We ran transition-state theory on optB88-vdW//r2SCAN+rVV10 on (cyclopentadienyl)tris(dimethylamido)hafnium adsorbed on a full inhibitor layer of diethyl sulfide (bound by Et2S → C2H5S* + C2H5*; 2.7 per nm²) on clean W(110) (10 Pa gas pressure, 1.48 nm² cell) (remark: not checked against measurements; with estimated vibrations) and found that its common logarithm of the fraction of sites occupied by the intact molecule at equilibrium at 250 °C, disregarding reactions is -7.1.
We ran transition-state theory on ωB97M-V//r2SCAN+rVV10 on HfCl4 adsorbed on β-Si3N4(0001) with 6.0 Si-H and 6.0 NH per nm² (1.50 nm² cell, gas at 10 Pa) (remark: not checked against measurements) and found that its common logarithm of the fraction of sites occupied by the intact molecule at equilibrium at 250 °C, disregarding reactions is -6.1.
When MoO2Cl2 adsorbed on a full inhibitor layer of methanethiol (bound by MeSH → CH3S* + ½ H2; 7.8 per nm²), less one molecule per cell, on clean Mo(110) (10 Pa gas pressure, 1.54 nm² cell) is calculated with transition-state theory on rev-vdW-DF2//r2SCAN+rVV10 (remark: not checked against measurements; the inhibitors move aside, over an unknown barrier; with estimated vibrations), the common logarithm of the fraction of sites occupied by the intact molecule at equilibrium at 400 °C, disregarding reactions is 0.0.
When H2 adsorbed on a full inhibitor layer of 1,2,4-triazole (bound by triazole + OH* → C2H2N3* + H2O; 3.4 per nm²) on amorphous SiO2 with 4.1 OH per nm² (1.45 nm² cell, gas at 10 Pa) is calculated with transition-state theory on optB88-vdW//r2SCAN+rVV10 (remark: r2SCAN+rVV10 missed its lab check on layers' densities and losses; one patch of a glass that a learned potential made; the slab has a lower form), the common logarithm of the fraction of sites occupied by the intact molecule at equilibrium at 250 °C, disregarding reactions is -7.5.